Relaxed structures from a DFT study of Si2Cl6 adsorbed on Ni/Si-terminated NiSi(111) precovered with 1.9 Me-amd per nm²

They can include metastable forms and reference structures, such as a clean host or a free molecule. Learned potentials proposed many of the starting structures, and made any amorphous part.

A slab (C12Cl6H27N6Ni56Si66), relaxed in rev-vdW-DF2 with the first 68 atoms held:
173
Lattice="12.7812 0 0 -2.3901 12.0786 0 0 0 30" pbc="T T F"
Si 12.391 1.375 6
Si 5.402 4.395 6
Si 11.195 7.415 6
Si 4.207 10.434 6
Ni 7.761 0.351 6.214
Ni 0.773 3.371 6.214
Ni 6.566 6.391 6.214
Ni -0.422 9.41 6.214
Si 2.795 2.331 6.349
Si 8.588 5.351 6.349
Si 1.6 8.37 6.349
Si 7.393 11.39 6.349
Si 8.068 2.721 6.425
Si 1.08 5.741 6.425
Si 6.873 8.76 6.425
Si -0.115 11.78 6.425
Ni 10.09 1.681 6.56
Ni 3.102 4.701 6.56
Ni 8.895 7.721 6.56
Ni 1.907 10.74 6.56
Si 5.46 0.657 6.774
Si 11.253 3.677 6.774
Si 4.265 6.697 6.774
Si 10.058 9.716 6.774
Ni 4.741 2.824 7.511
Ni 10.534 5.844 7.511
Ni 3.546 8.863 7.511
Ni 9.339 11.883 7.511
Ni 1.213 1.257 7.78
Ni 7.007 4.277 7.78
Ni 0.018 7.296 7.78
Ni 5.811 10.316 7.78
Si 7.483 0.404 8.517
Si 0.494 3.424 8.517
Si 6.288 6.443 8.517
Si -0.701 9.463 8.517
Ni 8.646 2.4 8.731
Ni 1.658 5.42 8.731
Ni 7.451 8.439 8.731
Ni 0.463 11.459 8.731
Si 10.668 1.36 8.866
Si 3.16 1.75 8.942
Si 3.68 4.379 8.866
Si 8.953 4.77 8.942
Si 9.473 7.399 8.866
Si 1.965 7.789 8.942
Si 2.485 10.419 8.866
Si 7.758 10.809 8.942
Ni 5.182 0.71 9.077
Ni 10.975 3.73 9.077
Ni 3.987 6.749 9.077
Ni 9.78 9.769 9.077
Si 6.345 2.706 9.291
Si -0.643 5.725 9.291
Si 5.15 8.745 9.291
Si -1.838 11.765 9.291
Ni -0.167 1.853 10.028
Ni 5.627 4.873 10.028
Ni -1.362 7.892 10.028
Ni 4.432 10.912 10.028
Ni 9.087 0.286 10.296
Ni 2.099 3.305 10.296
Ni 7.892 6.325 10.296
Ni 0.903 9.345 10.296
Si 8.368 2.453 11.033
Si 1.38 5.472 11.033
Si 7.173 8.492 11.033
Si 0.185 11.512 11.033
Ni 9.542 4.472 11.246
Ni 3.739 1.448 11.253
Ni 2.511 7.489 11.285
Ni 8.338 10.479 11.261
Si 5.752 0.377 11.411
Si 11.51 3.374 11.404
Si 4.529 6.423 11.404
Si 10.347 9.409 11.425
Si 11.036 0.742 11.462
Si 4.018 3.832 11.486
Si 9.865 6.799 11.466
Ni 4.836 8.784 11.534
Si 2.831 9.861 11.465
Ni 6.044 2.756 11.595
Ni -0.907 5.735 11.596
Ni -2.106 11.768 11.553
Si 1.464 1.703 11.711
Si 7.277 4.706 11.702
Si 0.217 7.785 11.764
Si 6.04 10.772 11.791
Ni 7.702 0.862 12.529
Ni 0.627 3.892 12.582
Ni 6.438 6.908 12.615
Ni -0.554 10 12.689
Ni 9.95 2.258 12.85
Ni 8.702 8.263 12.828
Ni 2.997 5.424 12.919
Ni 1.758 11.429 12.851
Si 9.191 4.294 13.648
Ni 11.58 0.326 13.698
Si 3.368 1.393 13.659
Ni 4.445 3.463 13.734
Ni 10.329 6.355 13.711
Si 2.147 7.437 13.68
Ni 3.317 9.507 13.693
Si 8.037 10.34 13.655
Ni 1.062 1.564 13.841
Ni 6.849 4.433 13.82
Si 5.37 8.546 13.791
Ni -0.175 7.738 13.936
Si 10.596 8.751 13.94
Si 6.324 2.236 13.95
Si 11.868 2.647 14.005
Si -0.254 5.506 14.024
Ni 5.686 10.739 14.012
Si 3.718 11.875 14.005
Si 5.021 5.741 14.097
Si 9.361 0.506 14.214
Si 2.214 3.641 14.21
Si 8.014 6.436 14.196
Si 1.091 9.697 14.233
Si -1.565 11.41 14.163
N 11.907 3.401 15.608
C 0.101 4.528 15.725
N 1.484 4.023 15.77
N 5.206 6.278 15.891
N 7.526 6.809 15.942
N 0.833 10.006 16.036
N -1.246 11.131 16.02
H 3.224 5.609 16.055
H 12.264 0.311 16.197
H 9.58 7.095 16.199
H 10.266 2.337 16.339
H 2.827 9.422 16.255
H 10.048 4.101 16.41
C 10.796 3.286 16.531
C 6.305 6.725 16.523
C 3.973 6.12 16.674
C -0.266 10.484 16.658
H 2.866 2.878 16.845
H 11.596 5.891 16.826
C 8.655 7.26 16.772
C 10.449 11.703 16.835
C -0.184 5.446 16.911
H 0.549 6.268 16.894
C 1.919 9.472 16.875
C 1.878 3.334 16.991
H 3.553 7.097 16.962
H 8.589 8.341 16.991
H 1.692 8.453 17.235
H 9.753 10.925 17.194
Cl 4.682 0.903 17.297
H 1.163 2.53 17.256
Cl 7.22 3.104 17.435
Cl 5.855 10.982 17.506
H 11.134 3.278 17.581
H 4.144 5.514 17.578
H 0.453 0.193 17.69
H 8.725 6.693 17.713
H 2.124 10.128 17.731
H 1.951 4.026 17.851
H -0.112 4.93 17.883
C 6.184 7.148 17.965
C -0.394 10.253 18.144
H 5.17 7.48 18.203
H 6.865 7.973 18.195
H 0.116 9.332 18.445
H -1.445 10.172 18.438
Si 6.169 1.688 18.469
H 6.431 6.307 18.638
H 0.05 11.085 18.716
Si 5.166 11.999 19.139
Cl 5.317 2.562 20.128
Cl 9.131 0.651 20.241
Cl 4.043 10.732 20.319

A slab (C12Cl6H27N6Ni56Si66), relaxed in rev-vdW-DF2 with the first 68 atoms held:
173
Lattice="12.7812 0 0 -2.3901 12.0786 0 0 0 30" pbc="T T F"
Si 12.391 1.375 6
Si 5.402 4.395 6
Si 11.195 7.415 6
Si 4.207 10.434 6
Ni 7.761 0.351 6.214
Ni 0.773 3.371 6.214
Ni 6.566 6.391 6.214
Ni -0.422 9.41 6.214
Si 2.795 2.331 6.349
Si 8.588 5.351 6.349
Si 1.6 8.37 6.349
Si 7.393 11.39 6.349
Si 8.068 2.721 6.425
Si 1.08 5.741 6.425
Si 6.873 8.76 6.425
Si -0.115 11.78 6.425
Ni 10.09 1.681 6.56
Ni 3.102 4.701 6.56
Ni 8.895 7.721 6.56
Ni 1.907 10.74 6.56
Si 5.46 0.657 6.774
Si 11.253 3.677 6.774
Si 4.265 6.697 6.774
Si 10.058 9.716 6.774
Ni 4.741 2.824 7.511
Ni 10.534 5.844 7.511
Ni 3.546 8.863 7.511
Ni 9.339 11.883 7.511
Ni 1.213 1.257 7.78
Ni 7.007 4.277 7.78
Ni 0.018 7.296 7.78
Ni 5.811 10.316 7.78
Si 7.483 0.404 8.517
Si 0.494 3.424 8.517
Si 6.288 6.443 8.517
Si -0.701 9.463 8.517
Ni 8.646 2.4 8.731
Ni 1.658 5.42 8.731
Ni 7.451 8.439 8.731
Ni 0.463 11.459 8.731
Si 10.668 1.36 8.866
Si 3.16 1.75 8.942
Si 3.68 4.379 8.866
Si 8.953 4.77 8.942
Si 9.473 7.399 8.866
Si 1.965 7.789 8.942
Si 2.485 10.419 8.866
Si 7.758 10.809 8.942
Ni 5.182 0.71 9.077
Ni 10.975 3.73 9.077
Ni 3.987 6.749 9.077
Ni 9.78 9.769 9.077
Si 6.345 2.706 9.291
Si -0.643 5.725 9.291
Si 5.15 8.745 9.291
Si -1.838 11.765 9.291
Ni -0.167 1.853 10.028
Ni 5.627 4.873 10.028
Ni -1.362 7.892 10.028
Ni 4.432 10.912 10.028
Ni 9.087 0.286 10.296
Ni 2.099 3.305 10.296
Ni 7.892 6.325 10.296
Ni 0.903 9.345 10.296
Si 8.368 2.453 11.033
Si 1.38 5.472 11.033
Si 7.173 8.492 11.033
Si 0.185 11.512 11.033
Ni 3.736 1.447 11.242
Ni 9.531 4.466 11.249
Ni 8.334 10.476 11.223
Ni 2.535 7.494 11.282
Si 5.749 0.375 11.401
Si 11.514 3.385 11.409
Si 4.531 6.408 11.414
Si 10.368 9.423 11.432
Si 2.877 9.828 11.428
Si 11.015 0.773 11.469
Si 4.035 3.805 11.458
Si 9.846 6.803 11.502
Ni 6.04 2.731 11.556
Ni -0.917 5.742 11.605
Ni 4.908 8.757 11.573
Ni -2.122 11.785 11.577
Si 1.459 1.698 11.733
Si 7.266 4.717 11.735
Si 0.239 7.769 11.765
Si 6.041 10.81 11.772
Ni 0.644 3.881 12.587
Ni 6.459 6.903 12.567
Ni -0.472 9.963 12.614
Ni 7.607 0.912 12.653
Ni 2.928 5.334 12.842
Ni 8.724 8.366 12.843
Ni 1.788 11.383 12.78
Ni 9.934 2.323 12.868
Si 3.396 1.334 13.638
Ni 3.477 9.342 13.607
Si 7.955 10.421 13.603
Ni 11.482 0.413 13.689
Ni 4.461 3.426 13.709
Si 9.194 4.4 13.652
Si 2.154 7.369 13.661
Ni 10.382 6.461 13.756
Ni 1.072 1.487 13.88
Si 6.474 2.444 13.88
Ni 6.847 4.638 13.866
Ni 5.626 10.781 13.946
Si 11.899 2.682 14.007
Si -0.161 5.566 14.022
Si 4.862 5.734 14.022
Ni -0.11 7.801 13.958
Si 5.726 8.562 13.982
Si 10.672 8.85 13.996
Si -1.794 11.343 13.972
Si 2.233 3.588 14.218
Si 8.1 6.621 14.224
Si 1.3 9.695 14.22
Si 3.541 11.613 14.178
Si 9.297 0.545 14.264
N 11.949 3.454 15.594
N 4.911 6.594 15.564
C 0.162 4.56 15.723
C 6.001 7.602 15.695
N 1.54 4.039 15.765
N 7.323 6.954 15.768
N 1.232 10.286 15.97
N 3.014 11.85 15.951
H 3.112 5.778 16.233
H 7.218 0.765 16.251
H 10.297 2.405 16.322
H -0.101 8.705 16.275
H 10.122 4.172 16.436
C 10.848 3.338 16.53
C 3.809 6.583 16.51
H 3.234 7.532 16.499
C 1.956 11.271 16.542
C 6.246 0.666 16.757
H 8.504 5.592 16.848
H -1.105 5.948 16.816
H 4.852 9.116 16.76
H 6.614 9.31 16.833
C 0.217 9.621 16.798
H 5.805 1.673 16.85
H 2.973 2.966 16.852
C -0.116 5.477 16.911
C 7.537 6.109 16.941
H 0.638 6.279 16.92
C 5.802 8.569 16.86
H -0.68 10.249 16.925
C 2.002 3.459 17.022
H 6.744 5.342 17.033
Cl 12.592 0.389 17.416
H 1.296 2.703 17.41
H 4.161 6.403 17.541
Cl 9.689 8.633 17.468
H 11.201 3.296 17.574
H 6.432 0.246 17.757
H 2.15 4.228 17.8
H 5.818 8.067 17.841
H 0.616 9.337 17.782
H -0.072 4.949 17.878
H 7.563 6.702 17.87
C 1.549 11.738 17.918
H 0.461 11.683 18.037
H 4.246 0.696 18.088
Cl 7.048 11.95 18.385
H 2.002 11.115 18.707
Si 9.015 11.789 18.937
Si 9.561 9.542 19.291
Cl -1.398 9.443 20.247
Cl 8.149 8.613 20.455
Cl 11.725 0.819 20.636

A slab (C12Cl6H27N6Ni56Si66), relaxed in rev-vdW-DF2 with the first 68 atoms held:
173
Lattice="12.7812 0 0 -2.3901 12.0786 0 0 0 30" pbc="T T F"
Si 12.391 1.375 6
Si 5.402 4.395 6
Si 11.195 7.415 6
Si 4.207 10.434 6
Ni 7.761 0.351 6.214
Ni 0.773 3.371 6.214
Ni 6.566 6.391 6.214
Ni -0.422 9.41 6.214
Si 2.795 2.331 6.349
Si 8.588 5.351 6.349
Si 1.6 8.37 6.349
Si 7.393 11.39 6.349
Si 8.068 2.721 6.425
Si 1.08 5.741 6.425
Si 6.873 8.76 6.425
Si -0.115 11.78 6.425
Ni 10.09 1.681 6.56
Ni 3.102 4.701 6.56
Ni 8.895 7.721 6.56
Ni 1.907 10.74 6.56
Si 5.46 0.657 6.774
Si 11.253 3.677 6.774
Si 4.265 6.697 6.774
Si 10.058 9.716 6.774
Ni 4.741 2.824 7.511
Ni 10.534 5.844 7.511
Ni 3.546 8.863 7.511
Ni 9.339 11.883 7.511
Ni 1.213 1.257 7.78
Ni 7.007 4.277 7.78
Ni 0.018 7.296 7.78
Ni 5.811 10.316 7.78
Si 7.483 0.404 8.517
Si 0.494 3.424 8.517
Si 6.288 6.443 8.517
Si -0.701 9.463 8.517
Ni 8.646 2.4 8.731
Ni 1.658 5.42 8.731
Ni 7.451 8.439 8.731
Ni 0.463 11.459 8.731
Si 10.668 1.36 8.866
Si 3.16 1.75 8.942
Si 3.68 4.379 8.866
Si 8.953 4.77 8.942
Si 9.473 7.399 8.866
Si 1.965 7.789 8.942
Si 2.485 10.419 8.866
Si 7.758 10.809 8.942
Ni 5.182 0.71 9.077
Ni 10.975 3.73 9.077
Ni 3.987 6.749 9.077
Ni 9.78 9.769 9.077
Si 6.345 2.706 9.291
Si -0.643 5.725 9.291
Si 5.15 8.745 9.291
Si -1.838 11.765 9.291
Ni -0.167 1.853 10.028
Ni 5.627 4.873 10.028
Ni -1.362 7.892 10.028
Ni 4.432 10.912 10.028
Ni 9.087 0.286 10.296
Ni 2.099 3.305 10.296
Ni 7.892 6.325 10.296
Ni 0.903 9.345 10.296
Si 8.368 2.453 11.033
Si 1.38 5.472 11.033
Si 7.173 8.492 11.033
Si 0.185 11.512 11.033
Ni 9.542 4.471 11.245
Ni 3.739 1.448 11.252
Ni 2.511 7.488 11.284
Ni 8.339 10.479 11.261
Si 5.752 0.377 11.411
Si 11.51 3.373 11.406
Si 4.528 6.421 11.405
Si 10.348 9.408 11.427
Si 11.037 0.743 11.462
Si 4.018 3.831 11.486
Si 9.864 6.798 11.467
Ni 4.835 8.782 11.531
Si 2.831 9.86 11.463
Ni 6.045 2.756 11.595
Ni -0.908 5.734 11.596
Ni -2.105 11.768 11.553
Si 1.465 1.702 11.713
Si 7.277 4.707 11.704
Si 0.217 7.785 11.765
Si 6.037 10.772 11.791
Ni 7.699 0.863 12.53
Ni 0.628 3.89 12.581
Ni 6.437 6.908 12.615
Ni -0.546 9.998 12.677
Ni 8.705 8.265 12.826
Ni 1.757 11.426 12.849
Ni 9.951 2.261 12.851
Ni 2.995 5.42 12.919
Si 9.195 4.3 13.649
Si 8.024 10.334 13.648
Ni 11.576 0.319 13.696
Si 3.371 1.39 13.659
Ni 4.446 3.462 13.732
Ni 10.33 6.362 13.716
Si 2.142 7.434 13.676
Ni 3.315 9.504 13.688
Ni 1.062 1.544 13.842
Ni 6.851 4.436 13.824
Si 5.369 8.548 13.788
Ni -0.176 7.741 13.938
Si 6.327 2.238 13.951
Si 11.874 2.639 14.009
Si -0.252 5.507 14.024
Si 10.599 8.767 13.952
Ni 5.681 10.739 14.014
Si 3.713 11.873 14.008
Si 5.019 5.74 14.098
Si 9.36 0.505 14.206
Si 2.212 3.632 14.208
Si 8.014 6.443 14.197
Si 1.088 9.695 14.236
Si -1.58 11.383 14.166
N 11.911 3.401 15.607
C 0.104 4.528 15.723
N 1.486 4.02 15.767
N 5.202 6.284 15.89
N 7.516 6.84 15.936
N 0.873 10.049 16.039
N -1.227 11.138 16.022
H 3.237 5.567 16.065
H 9.564 7.159 16.2
H 2.697 9.042 16.182
H 9.592 11.856 16.157
H 10.269 2.339 16.339
H 10.055 4.104 16.41
C 10.8 3.287 16.532
C 6.294 6.758 16.514
C 3.976 6.098 16.679
C -0.173 10.627 16.667
H 2.857 2.857 16.839
H 11.6 5.891 16.826
C 8.632 7.337 16.757
C 10.425 11.622 16.836
C -0.178 5.448 16.909
H 0.553 6.271 16.889
H 8.553 8.425 16.932
C 1.955 9.482 16.863
C 1.876 3.329 16.988
H 3.531 7.063 16.97
Cl 4.793 1.014 17.323
H 1.15 2.536 17.256
H 0.288 0.469 17.379
H 2.473 10.259 17.446
Cl 7.256 3.292 17.458
H 1.581 8.695 17.539
H 10.085 10.855 17.55
H 11.139 3.278 17.581
H 4.169 5.498 17.583
Cl 6.069 11.27 17.578
H 8.699 6.809 17.72
H 1.962 4.02 17.847
H -0.102 4.933 17.881
C 6.165 7.226 17.941
H 6.794 8.105 18.122
H 5.136 7.5 18.186
C -0.18 10.654 18.176
Si 6.237 1.861 18.503
H 6.482 6.435 18.643
H -0.768 9.802 18.561
H 0.824 10.586 18.598
H -0.645 11.572 18.552
Si 7.671 0.144 19.205
Cl 5.341 2.731 20.14
Cl 4.17 10.884 20.316
Cl 9.171 0.919 20.378

A slab (C12Cl6H27N6Ni56Si66), relaxed in rev-vdW-DF2 with the first 68 atoms held:
173
Lattice="12.7812 0 0 -2.3901 12.0786 0 0 0 30" pbc="T T F"
Si 12.391 1.375 6
Si 5.402 4.395 6
Si 11.195 7.415 6
Si 4.207 10.434 6
Ni 7.761 0.351 6.214
Ni 0.773 3.371 6.214
Ni 6.566 6.391 6.214
Ni -0.422 9.41 6.214
Si 2.795 2.331 6.349
Si 8.588 5.351 6.349
Si 1.6 8.37 6.349
Si 7.393 11.39 6.349
Si 8.068 2.721 6.425
Si 1.08 5.741 6.425
Si 6.873 8.76 6.425
Si -0.115 11.78 6.425
Ni 10.09 1.681 6.56
Ni 3.102 4.701 6.56
Ni 8.895 7.721 6.56
Ni 1.907 10.74 6.56
Si 5.46 0.657 6.774
Si 11.253 3.677 6.774
Si 4.265 6.697 6.774
Si 10.058 9.716 6.774
Ni 4.741 2.824 7.511
Ni 10.534 5.844 7.511
Ni 3.546 8.863 7.511
Ni 9.339 11.883 7.511
Ni 1.213 1.257 7.78
Ni 7.007 4.277 7.78
Ni 0.018 7.296 7.78
Ni 5.811 10.316 7.78
Si 7.483 0.404 8.517
Si 0.494 3.424 8.517
Si 6.288 6.443 8.517
Si -0.701 9.463 8.517
Ni 8.646 2.4 8.731
Ni 1.658 5.42 8.731
Ni 7.451 8.439 8.731
Ni 0.463 11.459 8.731
Si 10.668 1.36 8.866
Si 3.16 1.75 8.942
Si 3.68 4.379 8.866
Si 8.953 4.77 8.942
Si 9.473 7.399 8.866
Si 1.965 7.789 8.942
Si 2.485 10.419 8.866
Si 7.758 10.809 8.942
Ni 5.182 0.71 9.077
Ni 10.975 3.73 9.077
Ni 3.987 6.749 9.077
Ni 9.78 9.769 9.077
Si 6.345 2.706 9.291
Si -0.643 5.725 9.291
Si 5.15 8.745 9.291
Si -1.838 11.765 9.291
Ni -0.167 1.853 10.028
Ni 5.627 4.873 10.028
Ni -1.362 7.892 10.028
Ni 4.432 10.912 10.028
Ni 9.087 0.286 10.296
Ni 2.099 3.305 10.296
Ni 7.892 6.325 10.296
Ni 0.903 9.345 10.296
Si 8.368 2.453 11.033
Si 1.38 5.472 11.033
Si 7.173 8.492 11.033
Si 0.185 11.512 11.033
Ni 3.736 1.447 11.24
Ni 8.332 10.476 11.222
Ni 9.53 4.466 11.252
Ni 2.536 7.492 11.282
Si 5.75 0.375 11.401
Si 11.512 3.385 11.41
Si 4.533 6.408 11.414
Si 10.368 9.426 11.43
Si 2.878 9.826 11.425
Si 11.014 0.773 11.473
Si 4.035 3.805 11.457
Si 9.846 6.803 11.503
Ni 6.039 2.731 11.552
Ni -0.917 5.743 11.605
Ni 4.909 8.757 11.572
Ni -2.122 11.786 11.579
Si 1.46 1.698 11.732
Si 7.265 4.718 11.738
Si 0.24 7.769 11.764
Si 6.039 10.812 11.775
Ni 0.642 3.88 12.586
Ni 6.46 6.907 12.572
Ni -0.472 9.962 12.613
Ni 7.608 0.913 12.655
Ni 2.931 5.333 12.844
Ni 8.727 8.372 12.839
Ni 1.786 11.38 12.774
Ni 9.933 2.323 12.871
Si 3.397 1.333 13.633
Ni 3.478 9.345 13.605
Si 7.952 10.424 13.602
Ni 11.479 0.412 13.694
Ni 4.466 3.426 13.705
Si 9.2 4.406 13.658
Si 2.16 7.368 13.664
Ni 10.382 6.463 13.759
Ni 1.073 1.483 13.877
Si 6.488 2.46 13.865
Ni 6.857 4.65 13.875
Si 11.9 2.678 14.007
Si -0.161 5.561 14.025
Si 4.868 5.733 14.024
Ni -0.107 7.796 13.955
Si 5.715 8.566 13.98
Si 10.676 8.85 13.992
Ni 5.624 10.788 13.952
Si -1.8 11.341 13.98
Si 2.235 3.586 14.214
Si 8.101 6.64 14.231
Si 1.302 9.689 14.211
Si 3.537 11.616 14.173
Si 9.295 0.549 14.28
N 11.958 3.438 15.597
N 4.935 6.576 15.575
C 0.164 4.549 15.724
C 5.995 7.617 15.697
N 1.544 4.03 15.765
N 7.341 7.017 15.776
N 2.977 11.882 15.933
N 1.244 10.266 15.963
H 7.134 0.873 16.252
H 3.175 5.695 16.27
H -0.004 8.62 16.293
H 10.355 2.337 16.358
C 10.873 3.292 16.55
H 10.115 4.099 16.459
C 3.838 6.534 16.527
H 3.22 7.456 16.5
C 1.933 11.281 16.526
C 6.142 0.773 16.718
H 5.664 1.768 16.722
H 4.772 9.078 16.747
H 2.951 2.911 16.839
H -1.104 5.933 16.821
H 6.518 9.373 16.812
C 0.259 9.565 16.796
C -0.113 5.464 16.914
H 8.595 5.743 16.877
H 0.641 6.265 16.923
C 5.751 8.587 16.851
H -0.672 10.147 16.89
C 1.974 3.393 17.005
C 7.614 6.232 16.978
H 6.851 5.444 17.127
H 1.26 2.616 17.335
Cl 9.379 9.153 17.344
H 11.24 3.272 17.589
H 4.202 6.392 17.559
H 6.288 0.426 17.749
Cl 12.679 0.259 17.781
H 2.097 4.125 17.823
H 5.797 8.099 17.838
H 0.658 9.33 17.793
H -0.067 4.935 17.88
H 7.647 6.865 17.88
C 1.502 11.759 17.89
H 4.113 0.745 18.019
H 0.425 11.621 18.029
Si 9.725 10.61 18.728
H 2.018 11.207 18.695
Cl 6.441 11.936 18.682
Si 7.782 11.044 19.946
Cl -1.572 10.01 20.024
Cl 6.991 9.297 20.675
Cl 10.585 0.228 21.508

A slab (C12Cl6H27N6Ni56Si66), relaxed in rev-vdW-DF2 with the first 68 atoms held:
173
Lattice="12.7812 0 0 -2.3901 12.0786 0 0 0 30" pbc="T T F"
Si 12.391 1.375 6
Si 5.402 4.395 6
Si 11.195 7.415 6
Si 4.207 10.434 6
Ni 7.761 0.351 6.214
Ni 0.773 3.371 6.214
Ni 6.566 6.391 6.214
Ni -0.422 9.41 6.214
Si 2.795 2.331 6.349
Si 8.588 5.351 6.349
Si 1.6 8.37 6.349
Si 7.393 11.39 6.349
Si 8.068 2.721 6.425
Si 1.08 5.741 6.425
Si 6.873 8.76 6.425
Si -0.115 11.78 6.425
Ni 10.09 1.681 6.56
Ni 3.102 4.701 6.56
Ni 8.895 7.721 6.56
Ni 1.907 10.74 6.56
Si 5.46 0.657 6.774
Si 11.253 3.677 6.774
Si 4.265 6.697 6.774
Si 10.058 9.716 6.774
Ni 4.741 2.824 7.511
Ni 10.534 5.844 7.511
Ni 3.546 8.863 7.511
Ni 9.339 11.883 7.511
Ni 1.213 1.257 7.78
Ni 7.007 4.277 7.78
Ni 0.018 7.296 7.78
Ni 5.811 10.316 7.78
Si 7.483 0.404 8.517
Si 0.494 3.424 8.517
Si 6.288 6.443 8.517
Si -0.701 9.463 8.517
Ni 8.646 2.4 8.731
Ni 1.658 5.42 8.731
Ni 7.451 8.439 8.731
Ni 0.463 11.459 8.731
Si 10.668 1.36 8.866
Si 3.16 1.75 8.942
Si 3.68 4.379 8.866
Si 8.953 4.77 8.942
Si 9.473 7.399 8.866
Si 1.965 7.789 8.942
Si 2.485 10.419 8.866
Si 7.758 10.809 8.942
Ni 5.182 0.71 9.077
Ni 10.975 3.73 9.077
Ni 3.987 6.749 9.077
Ni 9.78 9.769 9.077
Si 6.345 2.706 9.291
Si -0.643 5.725 9.291
Si 5.15 8.745 9.291
Si -1.838 11.765 9.291
Ni -0.167 1.853 10.028
Ni 5.627 4.873 10.028
Ni -1.362 7.892 10.028
Ni 4.432 10.912 10.028
Ni 9.087 0.286 10.296
Ni 2.099 3.305 10.296
Ni 7.892 6.325 10.296
Ni 0.903 9.345 10.296
Si 8.368 2.453 11.033
Si 1.38 5.472 11.033
Si 7.173 8.492 11.033
Si 0.185 11.512 11.033
Ni 3.719 1.445 11.24
Ni 9.522 4.443 11.225
Ni 2.531 7.498 11.292
Ni 8.305 10.508 11.265
Si 5.762 0.397 11.408
Si 11.02 0.806 11.434
Si 11.566 3.41 11.398
Si 4.556 6.404 11.409
Si 10.357 9.434 11.425
Si 2.847 9.869 11.38
Si 4.035 3.804 11.473
Si 9.815 6.822 11.492
Ni 4.854 8.764 11.53
Ni -2.142 11.792 11.542
Ni 6.052 2.736 11.557
Ni -0.938 5.765 11.572
Si 7.234 4.751 11.806
Si 0.228 7.762 11.783
Si 1.425 1.72 11.869
Si 6.003 10.791 11.884
Ni 6.526 6.939 12.519
Ni 0.721 3.939 12.62
Ni -0.473 9.969 12.594
Ni 7.587 0.906 12.783
Ni 9.932 2.372 12.835
Ni 2.967 5.385 12.849
Ni 1.764 11.408 12.774
Ni 8.75 8.418 12.857
Ni 3.363 9.432 13.542
Ni 11.539 0.497 13.634
Si 3.486 1.426 13.603
Si 9.232 4.464 13.606
Si 8.045 10.488 13.634
Ni 4.569 3.531 13.713
Ni 10.352 6.556 13.708
Si 2.16 7.402 13.663
Si 6.616 2.619 13.843
Si 5.343 8.432 13.836
Si 11.893 2.861 13.921
Si -0.463 5.475 13.931
Si -1.669 11.499 13.858
Ni 6.896 4.81 14.03
Si 4.924 5.926 13.995
Ni -0.122 7.749 13.993
Si 10.702 8.928 14.019
Si 3.532 11.672 14.143
Ni 1.151 1.733 14.163
Si 1.226 9.701 14.219
Ni 5.687 10.758 14.181
Si 9.351 0.632 14.252
Si 2.366 3.693 14.273
Si 8.144 6.677 14.28
H 9.762 2.85 15.94
N 2.876 11.953 15.904
N 2.069 4 16.044
H 3.15 5.786 15.977
N 1.23 10.235 15.983
N 9.225 0.838 16.053
H 6.789 1.291 16.127
N 1.06 1.935 16.16
N 5.784 10.868 16.183
H 0.249 8.432 16.379
H 4.296 9.432 16.429
C 1.874 11.297 16.515
H 12.194 0.683 16.56
C 5.87 0.991 16.643
H -1.406 11.979 16.624
H 5.205 1.872 16.661
C 9.611 2.084 16.713
C 2.54 5.221 16.695
C 1.431 3.038 16.77
C 6.387 11.861 16.796
C 0.456 0.833 16.888
C 0.41 9.401 16.879
C 5.214 9.762 16.939
H 1.701 5.872 16.997
H 5.899 8.897 16.953
H -0.588 9.833 17.066
Cl 11.082 5.409 17.195
Cl 8.963 9.003 17.243
H 10.55 1.996 17.287
H 8.817 2.444 17.39
H 3.173 5.004 17.571
H 6.129 0.702 17.673
H 0.922 9.217 17.836
H 3.743 0.811 17.858
C 1.43 11.793 17.871
H 0.488 0.948 17.982
Cl 6.991 6.365 17.978
H 4.956 10.032 17.976
H 0.454 11.389 18.148
C 1.186 3.291 18.239
C 6.63 11.905 18.284
H 1.115 4.363 18.448
H 10.004 0.269 18.491
H 0.251 2.826 18.571
Si 8.537 7.543 18.616
H 6.611 10.905 18.729
H 2.151 11.522 18.661
H 8.271 0.451 18.799
H 2.007 2.885 18.855
Si 10.423 6.192 18.959
Cl -0.858 7.332 19.799
Cl 9.942 4.674 20.268
Cl 8.016 8.44 20.4
